Computed values

compound; case; functional; remark; ²⁷Al quadrupolar coupling constant [MHz]; spin-up minus spin-down electron count in the atom's Voronoi cell [electrons]
wurtzite aluminum nitride; Zn-Zn pair (Zn_Al–Zn_Al), charge 0, spin 1, about Cs symmetry, nucleus: Al with 4 N at 1.87 to 1.90 Å, 1.87 Å from the atom with the most spin, mean of 2 alike; r2SCAN on HSE06 geometries; sensitive to the k-mesh; 4.15; -0.003
sapphire (aluminum oxide); Pt incorporated on the Al sublattice (Pt_Al), charge -2, spin 1/2, about C1 symmetry, nucleus: Al with 6 O at 1.86 to 1.97 Å, 4.59 Å from the atom with the most spin; r2SCAN on HSE06 geometries; this charge is never the stable one; 1.63; 0.002